First-principles data

La3Tl in Pm-3m by DFT (PBE) -> density of states within about 0.2 eV of the Fermi level 1.494 states/eV per atom, mean Fermi velocity 2.751 10⁵ m/s
8H-zinc monosulfide, under biaxial strain of +1.6% in the (0001) plane by DFT (r2SCAN) -> hole mass (harmonic mean over directions) 0.412 m_e, energy relative to the unstrained cell 4.860 meV/atom, mean in-plane stress, positive in tension 2.595 GPa; vs experiment: unstrained ZnS (phase not stated): hole mass 0.58 m_e (300 K, zincblende and wurtzite not distinguished)
RbKCl2 in P4/mmm by DFT (r2SCAN) -> calculated smallest direct gap 5.551 eV
NbW6 in Fmmm, -3% uniaxial strain along [100] by GFN1-xTB (tight binding) -> energy relative to the unstrained cell 12.14 meV/atom, uniaxial stress, positive in tension -7.989 GPa
Pb6SiO8 in P63mc by DFT (PBE) -> electron effective mass 0.39 electron masses
WMoSe6 in Amm2 by vdW-DF-cx -> volume 23.9 Å³ per atom
Al4As3Sb in P3m1 by DFT (PBEsol) -> bulk modulus 66 GPa
Li3Na in Fm-3m by DFT-LDA -> bulk modulus 12 GPa